{"formula": "the gas-phase ligand exchange Ru(Me-amd)2(CO)2 + BCl3 → Ru(Me-amd)Cl(CO)2 + BCl2N(C(CH3)(NCH3))(CH3)", "case": "Me-amd: N,N'-dimethylacetamidinate", "xc": "PW6B95-D3(BJ)//ωB97X-D3(BJ)", "remark": "not checked against measurements", "ΔHTS (298 K, singlet, step 2 of 2, vs. separated reactants) [kJ/mol]": -28.6}
{"formula": "NH2* on CO-precovered Ru(0001), 9.8 CO nm⁻²", "case": "surface cell area 1.02 nm²", "xc": "rev-vdW-DF2", "Bader charge on the adsorbate (net) [e]": -0.22, "work function change upon adsorption, ΔΦ [eV]": -0.25, "upper end of the adsorbate's harmonic vibrational spectrum [1/cm]": 3369}